First-principles data

CuZn₂AlS₄ (space group I4̄) / derived from HSE06, and from the study of doping limits (r²SCAN, against HSE06's band edges) / energy difference between the n-type and p-type doping limits: 1.45 eV
ordered Mg₀.₈Zn₀.₂O (space group C2/m) / derived from HSE06, and from the study of doping limits (r²SCAN, against HSE06's band edges) / energy difference between the n-type and p-type doping limits: 3.72 eV
kesterite-type Cu₂ZnSnSe₄ / derived from HSE06, and from the study of doping limits (r²SCAN+rVV10, against HSE06's band edges) / energy difference between the n-type and p-type doping limits: 0.50 eV
kesterite-type Cu₂ZnSiTe₄ / derived from HSE06, and from the study of doping limits (r²SCAN+rVV10, against HSE06's band edges) / energy difference between the n-type and p-type doping limits: 0.53 eV
ordered GaSb₀.₅P₀.₅ (space group I4̄2d) / derived from HSE06, and from the study of doping limits (r²SCAN+rVV10, against HSE06's band edges) / energy difference between the n-type and p-type doping limits: 2.35 eV
Cu₂CdSiTe₂Se₂ (space group Fmm2) / derived from HSE06, and from the study of doping limits (r²SCAN+rVV10, against HSE06's band edges) / energy difference between the n-type and p-type doping limits: 0.68 eV
CuCd₂GaS₄ (space group I4̄2m) / derived from HSE06, and from the study of doping limits (r²SCAN, against HSE06's band edges) / energy difference between the n-type and p-type doping limits: 1.22 eV
tetradymite-type Sb₂Te₂Se / derived from HSE06, and from the study of doping limits (r²SCAN+rVV10, against HSE06's band edges) / energy difference between the n-type and p-type doping limits: 0.87 eV